When splitting of CHCC(C)CC* into co-products CCCC* and CHC* on the (10-11) face of ruthenium is calculated with RPBE//rev-vdW-DF2, the energy barrier for the surface reaction from the adsorbed initial state is 1.05 eV.
When *CH3OH → *CH3O + *H on Mo(110) predosed with fluorine to 10.7 atoms nm⁻² (simulation cell of 1.12 nm² in the surface plane) is calculated with RPBE//rev-vdW-DF2 (remark: the layer rearranges into a lower form than its reference; the layer has a lower arrangement that the search missed; the barrier may be too high, as the path starts above the reactants' lowest state; counts from the reactant's rearranged layer; the top may be too high, as its layer is in a higher form than the reactant's), the energy barrier for the surface reaction from the adsorbed initial state is 0.90 eV.
When the decomposition of surface-bound IrF6 to surface-bound IrF5 and F on Ir(111) already carrying 9.7 F adatoms per nm² (simulation cell of 1.03 nm² in the surface plane) is calculated with optB88-vdW//rev-vdW-DF2 (remark: the same calculation in rev-vdW-DF2 missed its lab check on clean surfaces' barriers), the energy barrier for the surface reaction from the adsorbed initial state is 0.54 eV, the TS energy vs. gas-phase reactant is -1.87 eV and the change in transition-state energy from the clean surface, with both energies relative to the gas is 0.47 eV.
When splitting of CH3OH* into co-products CH3* and OH* on the (0001) face of cobalt is calculated with r2SCAN+rVV10//rev-vdW-DF2 (remark: the same calculation in rev-vdW-DF2 missed its lab check; the path may rise further; a lower path, on which other bonds change too, may exist; only an estimate, as no saddle converged), the energy barrier for the surface reaction from the adsorbed initial state is 0.82 eV and the TS energy vs. gas-phase reactant is 0.12 eV.
We ran RPBE//rev-vdW-DF2 on the reaction SiClI* → SiI* + Cl* on Si-terminated tetragonal WSi2(112) and found that its energy barrier for the surface reaction from the adsorbed initial state is 0.31 eV.
We ran r2SCAN+rVV10//rev-vdW-DF2 on Co(PF2)(PF3)(ads) → Co(PF2)(ads) + PF3(ads) on mixed-terminated (Al/Co) CoAl(110) (remark: the same calculation in rev-vdW-DF2 missed its lab check; the saddle has no imaginary mode on a rigid slab; the energy of spin polarization is rev-vdW-DF2's; may be too high, as its change with spin is borrowed; an earlier saddle may be higher; the slab's lower magnetic state isn't used) and found that its energy barrier for the surface reaction from the adsorbed initial state is 0.02 eV.
We ran optB88-vdW//rev-vdW-DF2 on the reaction Rh(acac)3* → Rh(CH3C(O)CHC(CH2)O)(acac)2* + H* on Rh(111) precovered with 7.6 H per nm² (1.57 nm² cell, acac: acetylacetonate) (remark: the same calculation in rev-vdW-DF2 missed its lab check on clean surfaces' barriers) and found that its energy barrier for the surface reaction from the adsorbed initial state is 0.67 eV and its change in transition-state energy from the clean surface, with both energies relative to the gas is 0.38 eV.
When CH3NCH2CHN(CH2)CH3(ads) → CH3NCH2CH(ads) + CH3NCH2(ads) on mixed-terminated (Ni/Si) NiSi(111) is calculated with r2SCAN+rVV10//rev-vdW-DF2 (remark: the same calculation in rev-vdW-DF2 missed its lab check), the energy barrier for the surface reaction from the adsorbed initial state is 1.07 eV.
We ran RPBE//rev-vdW-DF2 on the reaction Ta(NH3)Br* → Ta(NH3)* + Br* on N-terminated ε-TaN(10-11) and found that its energy barrier for the surface reaction from the adsorbed initial state is 0.32 eV.
We ran r2SCAN+rVV10//rev-vdW-DF2 on CH3* → CH2* + H* on the Al-terminated Al3Ta(110) surface (remark: the same calculation in rev-vdW-DF2 missed its lab check) and found that its energy barrier for the surface reaction from the adsorbed initial state is 1.48 eV.
We ran rev-vdW-DF2 on the reaction CH2CO* → CH2C* + O* on W(110) (remark: this method missed its lab check) and found that its energy barrier for the surface reaction from the adsorbed initial state is 0.35 eV and its TS energy vs. gas-phase reactant is -2.64 eV.
When dissociation of adsorbed cyclo[CH2CH2CHCHCH2CHCHCH] into cyclo[CCH2CH2CHCHCHCH2CH]* and H* on Al/Ir-terminated IrAl(110) is calculated with RPBE//rev-vdW-DF2, the energy barrier for the surface reaction from the adsorbed initial state is 0.54 eV.
We ran r2SCAN+rVV10//rev-vdW-DF2 on the surface reaction Al(CH3)2Cl_ads → Al(CH3)Cl_ads + CH3_ads on RuAl(100), Al termination (remark: the same calculation in rev-vdW-DF2 missed its lab check) and found that its energy barrier for the surface reaction from the adsorbed initial state is 1.20 eV and its TS energy vs. gas-phase reactant is -0.75 eV.
We ran optB88-vdW//rev-vdW-DF2 on Ti(CH3)(NH3)Cl3* dissociation to Ti(CH3)(NH2)Cl3* + H* on the TiN(100) surface exposing both N and Ti (remark: the same calculation in rev-vdW-DF2 missed its lab check) and found that its energy barrier for the surface reaction from the adsorbed initial state is 1.45 eV.
When the reaction iPr-amd* → CH3CH(CH2)NC(CH3)NCH(CH3)CH3* + H* on Al-terminated θ-CuAl2(001) (iPr-amd: N,N'-diisopropylacetamidinate) is calculated with optB88-vdW//rev-vdW-DF2 (remark: the same calculation in rev-vdW-DF2 missed its lab check), the energy barrier for the surface reaction from the adsorbed initial state is 1.44 eV.
When the reaction Mo(OH)* → Mo* + OH* on Si-terminated hexagonal MoSi2(10-11) is calculated with optB88-vdW//rev-vdW-DF2 (remark: the same calculation in rev-vdW-DF2 missed its lab check; the saddle has no imaginary mode on a rigid slab), the energy barrier for the surface reaction from the adsorbed initial state is 0.62 eV.
When the reaction AlH2Br* → AlHBr* + H* on Al/Sc-terminated Al3Sc(111) is calculated with rev-vdW-DF2 (remark: this method missed its lab check), the energy barrier for the surface reaction from the adsorbed initial state is 0.02 eV and the TS energy vs. gas-phase reactant is -1.73 eV.
We ran r2SCAN+rVV10//rev-vdW-DF2 on the reaction Mo(NH3)Cl* → MoCl* + NH3* on Mo/N-terminated β-Mo2N(001) (remark: the same calculation in rev-vdW-DF2 missed its lab check) and found that its energy barrier for the surface reaction from the adsorbed initial state is 0.87 eV.
We ran RPBE//rev-vdW-DF2 on the splitting of surface-bound NO into adsorbed nitrogen and oxygen atoms on Si-terminated CoSi2(111) and found that its energy barrier for the surface reaction from the adsorbed initial state is 0.55 eV.
When AlFI2* dissociation to AlI2* + F* on the RhAl(110) surface exposing both Al and Rh is calculated with rev-vdW-DF2 (remark: this method missed its lab check; a bond is so stretched that an adsorbate may be little more than its pieces; only an estimate, as no saddle converged), the energy barrier for the surface reaction from the adsorbed initial state is 1.35 eV.
When the reaction SiCl2CH2CHCH2(a) → SiClCH2CHCH2(a) + Cl(a) on δ-Ni2Si(100), Ni termination, b < a < c axis convention is calculated with optB88-vdW//rev-vdW-DF2 (remark: the same calculation in rev-vdW-DF2 missed its lab check), the energy barrier for the surface reaction from the adsorbed initial state is 0.29 eV.
We ran r2SCAN+rVV10//rev-vdW-DF2 on AlH(CH3)2I* → AlH(CH3)2* + I* on the Al-terminated Al3Ti(110) surface (remark: the same calculation in rev-vdW-DF2 missed its lab check; a bond is so stretched that an adsorbate may be little more than its pieces; the path may not begin at the reactant's pose) and found that its energy barrier for the surface reaction from the adsorbed initial state is 0.09 eV.
When bond cleavage in SiI2N(CH3)2* to yield N(CH3)2* and SiI2* on the Si-terminated TiSi(210) slab (bulk cell with b < c < a) is calculated with r2SCAN+rVV10//rev-vdW-DF2 (remark: the same calculation in rev-vdW-DF2 missed its lab check; the barrier may be too low, as DFT didn't follow the whole path), the energy barrier for the surface reaction from the adsorbed initial state is 1.51 eV.
We ran RPBE//rev-vdW-DF2 on the decomposition of surface-bound CH2CH2I to surface-bound CH2CHI and hydrogen adatom on Ni(111) (remark: the path may rise further; only an estimate, as no saddle converged; a reactant or product has no intact minimum; further bonds break past the saddle) and found that its energy barrier for the surface reaction from the adsorbed initial state is 0.02 eV.
We ran RPBE//rev-vdW-DF2 on PO_ads → O_ads + P_ads on NiAl(110), Al/Ni-terminated and found that its energy barrier for the surface reaction from the adsorbed initial state is 0.29 eV.
We ran RPBE//rev-vdW-DF2 on Nb(CH3)Cl2* → Nb(CH3)Cl* + Cl* on the Si-terminated NbSi2(10-12) surface (remark: the surface itself rearranges) and found that its energy barrier for the surface reaction from the adsorbed initial state is 0.46 eV.
When SiF2N(CH3)2(a) → SiFN(CH3)2(a) + F(a) on the (110) face of CsCl-prototype RuSi terminated by both Ru and Si is calculated with rev-vdW-DF2 (remark: this method missed its lab check), the energy barrier for the surface reaction from the adsorbed initial state is 1.00 eV.
When the surface reaction SiIOCH3_ads → CH3O_ads + SiI_ads on TaSi2(10-12), Si termination is calculated with optB88-vdW//rev-vdW-DF2 (remark: the same calculation in rev-vdW-DF2 missed its lab check; a pose with a barely broken bond is lower), the energy barrier for the surface reaction from the adsorbed initial state is 0.02 eV.
We ran rev-vdW-DF2 on the decomposition SiCl2F2* → SiCl2F* + F* over MnP-structured RhSi (011), Si termination, axes b < a < c (remark: this method missed its lab check; further bonds break past the saddle) and found that its energy barrier for the surface reaction from the adsorbed initial state is 0.81 eV and its TS energy vs. gas-phase reactant is 0.44 eV.
When the reaction SiHBr3* → SiHBr2* + Br* on Si-terminated C49-TiSi2(021) (axes a < c < b) is calculated with r2SCAN+rVV10//rev-vdW-DF2 (remark: the same calculation in rev-vdW-DF2 missed its lab check; the saddle is mainly another motion than the bond's breaking; further bonds break past the saddle), the energy barrier for the surface reaction from the adsorbed initial state is 0.20 eV and the TS energy vs. gas-phase reactant is -0.23 eV.